Computed values

compound; space group; case; method; remark; result
clean (110) surface of molybdenum; -; "reaction Mo(cht)(CO)3 → Mo(cht)(CO)3* (between the inhibitors; Mo(cht)(CO)3 = tricarbonyl(cycloheptatriene)molybdenum) at a full inhibitor layer of ethanol (bound by EtOH → C2H5O* + ½ H2; 5.9 per nm²), supercell area of 1.54 nm²"; r²SCAN+rVV10; "not checked against measurements; the inhibitors move aside, over an unknown barrier; the top may be a constrained point on the way into the layer"; "transition-state energy (relative to the separated reactants) 1.09 eV; activation barrier (from the adsorbed state) 1.66 eV"
wurtzite Al₀.₈₃Sc₀.₁₇N doped with 4.17% Y on the cation sites; -; zero stress, one Al₃₈Sc₈Y₂N₄₈ SQS supercell, coherent switching path through the planar layered-hexagonal structure; GGA-PBEsol; -; spontaneous polarization (half the charge switched along c) 119.2 μC/cm²
4H-SiC; P63mc; B on C's site next to F on C's site, 4H polytype, charge +1, spin 1/2, on the quasi-cubic site of C and the quasi-cubic site of C, about C1 symmetry, nucleus: B with 4 Si at 1.87 to 1.96 Å, part of the defect, 4.9 Å from the atom with the most spin; HSE; this charge is never the stable one; "quadrupole coupling eQVzz/h of ¹¹B 0.57 MHz; field-gradient asymmetry η 0.77; net spin on the atom (in its Voronoi cell) 0.013 electrons; net p spin on the atom (in its PAW sphere) 0.007 electrons"
oxygen vacancy near the a-Al₂O₃/a-InGaZn₄O₇ interface; -; in the amorphous InGaZn₄O₇, 1.0 Å away from interface 1; r²SCAN; "one site in one model; shallow levels aren't counted; a lower structure may be missing"; stable charge across the gap of amorphous InGaZn4O7 2 e
gas-phase dissociative electron attachment e⁻ + CuCl(vtms) → Cu(vtms) + Cl⁻; -; vtms: vinyltrimethylsilane; B2GP-PLYP-D3(BJ)//ωB97X-D3(BJ); not checked against measurements; thermochemical threshold energy at 0 K 1.69 eV
H-Si(111) surface with each top Si atom singly terminated; -; "etch step (*Si)Si(OH)3 + H2O(g) + H2O(g) → *SiH + H2O(g) + Si(OH)4(g) (H2O breaking the last Si-Si back bond, with a second H2O as the proton's relay; once the site has reacted with 2 H2O), in-plane cell area of 1.15 nm²"; RPBE//r²SCAN+rVV10; r2SCAN+rVV10 missed its lab check on barriers; "activation barrier (from an intermediate) 1.50 eV; transition-state energy (relative to the separated reactants) 0.82 eV"
α-cristobalite SiO2(101) with 4.9 single silanols per nm²; -; "C atom (in C3H7Cl2HfO; bonded to 3 H and C; one of 2 alike) of the adsorbed product of the step O-HfCl3* + iPrOH → O-HfCl2(OiPr)* + HCl (earlier: HfCl4 binds at O-H and loses Cl as HCl), coverage 0.61 per nm²"; HSE06 ΔSCF on r²SCAN+rVV10 geometries; "its lab check passed, but had no case like this; the product may have lower forms"; core-level C 1s binding energy (from the vacuum level of the adsorbate-free surface, calibrated to one measured line) 290.00 eV
gas-phase electron-impact dissociative ionization e + SeO₃ → SeO₂⁺ + O + 2e; -; -; r²SCAN-D4//ωB97X-D3(BJ); not checked against measurements; thermochemical threshold energy at 0 K 13.71 eV
SiClI₃ on Si-terminated hexagonal MoSi₂(10-11); -; -; rev-vdW-DF2; -; "Cl-Si bond length within the adsorbate 2.05 Å; longest Si-I bond length within the adsorbate 2.47 Å"
AlRh; Pm-3m, no. 221; V_Al–C complex; r²SCAN+rVV10 on rescaled r²SCAN geometries; not checked against measurements; "log10 of the vacancies per host atom needed to trap half of the C (100 °C) -9.2; log10 of the vacancies per host atom needed to trap half of the C (400 °C) -5.5; log10 of the vacancies per host atom needed to trap half of the C (800 °C) -3.8"
H₂O on fluorinated m-HfO₂(-111), surface F density 18.3 × 10¹⁴ cm⁻²; -; coverage 0.76 × 10¹⁴ cm⁻², molecular state; RPA@PBEsol//r²SCAN+rVV10; "not checked against measurements; the surface is metastable, as it has a lower form; a bond of the surface opens"; adsorption energy (negative if bound) -1.07 eV
argutite (GeO₂); -; Ge vacancy, charge -2, spin 1, about Ci symmetry, nucleus: O with 3 Ge at 1.86 to 1.93 Å, 2.55 Å from the atom with the most spin, mean of 2 alike; r²SCAN on HSE06 geometries; -; "quadrupole coupling eQVzz/h of ¹⁷O 7.27 MHz; net spin on the atom (in its Voronoi cell) 0.030 electrons"